Computed values

Ga4TeSeS2 in R3m
functional: PBE+D4
V/N: 24.0 Å³ per atom